{"formula": "Co2F5", "sg": "No. 9", "xc": "r2SCAN+U shifted to the HSE06 gap", "refractive index at long wavelengths": 1.72, "electronic permittivity": 2.95, "refractive index at 589 nm": 2.13, "birefringence at long wavelengths": 0.194, "birefringence at 589 nm": 0.666, "onset of direct absorption at 1 per μm [eV]": 2.08}